Computed values

With DFT (r2SCAN), we obtain for Y3Pd2AuIn3 in P-62m a states at the Fermi level per eV per atom of its element (Y 4d) of 0.82, a states at the Fermi level per eV per atom of its element (Pd 4d) of 0.14, a states at the Fermi level per eV per atom of its element (Au 5d) of 0.067, a states at the Fermi level per eV per atom of its element (In 5s) of 0.024 and a states at the Fermi level per eV per atom of its element (In 5p) of 0.57. Calculations on Hf2V3Ni in R-3m with DFT (r2SCAN) yield a colour CIELAB (L*) of 82, a colour CIELAB (a*) of 1, a colour CIELAB (b*) of 9 and a colour CIELAB (C*) of 9.